zinc-blende Si0.5Ge0.5, native Si interstitial, alloy with ordered site occupancy, spin-only moment 1 μ_B at charge state +1, 0 μ_B at charge state 0 by r²SCAN (remark: one charge is never the lowest (negative U); one charge would lose its carrier to a band; this method missed its lab check) => transition level above valence band (+1/0) -0.03 eV, transition level below conduction band (+1/0) 0.80 eV
wet-etch step in which aqueous OH⁻ breaks the Si-O bond of the SiO2 cluster model SiF3-OSiH3, associative attack at 1 molar etchant, with 3 more water molecules included explicitly by DLPNO-CCSD(T)/CBS//B3LYP-D4 plus ωB97M-V/SMD solvation (remark: this method missed its lab check) => Gibbs energy barrier at 25 °C (largest rise from the reactants or any minimum reached first) 78.1 kJ/mol, log10 of the Eyring rate per bond in s⁻¹ (25 °C, 1 mol/L of etchant) -0.9
gas-phase reaction As(OSiMe3)3 → As(OSiMe3)2 + OSiMe3 by a collision-limit estimate on ωB97M(2)//PBE0-D3(BJ) (remark: not checked against measurements) => log10 of an upper bound on the high-pressure rate constant in s⁻¹ (200 °C) -23.9, log10 of an upper bound on the high-pressure rate constant in s⁻¹ (300 °C) -16.1, log10 of an upper bound on the high-pressure rate constant in s⁻¹ (400 °C) -10.6
Mo in Im-3m, #229, unsupported (111) film with a thickness of 0.73 nm, made, thickness: 8 atomic layers, top-side adsorbate: ordered Cl at 5.8 atoms/nm², temperature: 300 K, transport direction: [1-21] by r²SCAN (remark: not checked against measurements) => ballistic conductance per width 5.58 G₀/nm, ballistic conductance per cross-sectional area 0.594 ×10¹⁵ S/m², ratio to the bulk's ballistic conductance per area 0.498, ratio to the bulk's conductivity (at the same constant relaxation time) 0.152, ratio to the clean film's ballistic conductance (along the same crystal direction) 0.769